{"compound": "La₂Au", "space_group": "P-3m1", "method": "HSE06", "single-crystal elastic constant C33 [GPa]": 66.42, "single-crystal elastic constant C44 [GPa]": 17.43, "ν_VRH": 0.330, "longitudinal acoustic velocity (polycrystalline average) [km/s]": 2.156, "polycrystalline transverse sound velocity [km/s]": 1.085, "ΘD (elastic) [K]": 112.2}
{"compound": "SnGeBi₂Te₅", "space_group": "R3m", "method": "rVV10", "single-crystal elastic constant C33 [GPa]": 40.38, "single-crystal elastic constant C44 [GPa]": 9.71, "ν_VRH": 0.314}